First-principles data

Be$_8$Se$_3$S$_5$ in P3m1 was studied in HSE06 hybrid DFT, where its net magnetic moment μ equals 0.00 μB/atom.
K2O2 in Cmce was studied in r2SCAN meta-GGA, where its net magnetic moment μ equals 0.00 μB/atom.
VP$_2$O$_7$ in P$\bar{1}$ was studied in r²SCAN+U (remark: the magnetic order is undecided), where its net magnetic moment μ equals 0.00 μB/atom.
Within r2SCAN meta-GGA, Mg$_5$InGa$_6$Al$_3$Te$_{20}$ in C2 is found to have a net magnetic moment μ of 0.00 μB/atom.
Within r²SCAN+rVV10, MgZn8As2Se6 in Imm2 is found to have a net magnetic moment μ of 0.00 μB/atom.
Within r2SCAN meta-GGA, SrV$_3$O$_9$ in C222$_1$ (remark: the magnetic order is undecided) is found to have a net magnetic moment μ of 0.08 μB/atom.
Within r2SCAN meta-GGA, Mg$_{63}$Zn$_8$GeN$_{48}$ in Cm is found to have a net magnetic moment μ of 0.00 μB/atom.
TiOsCl$_6$ in Fdd2 was studied in r²SCAN+U, where its net magnetic moment μ equals 0.00 μB/atom.
Within r²SCAN+rVV10, MnCr$_2$O$_5$ in Cmcm is found to have a net magnetic moment μ of 0.00 μB/atom.
Within r2SCAN meta-GGA, Ca$_2$Hf$_3$ZrC$_4$O$_2$ in Pmma is found to have a net magnetic moment μ of 0.00 μB/atom.
BaPtAu$_4$ in P6/mmm was studied in r2SCAN meta-GGA, where its net magnetic moment μ equals 0.00 μB/atom.
Within r2SCAN meta-GGA, La$_3$Y$_5$Al$_8$O$_{24}$ in Pm is found to have a net magnetic moment μ of 0.00 μB/atom.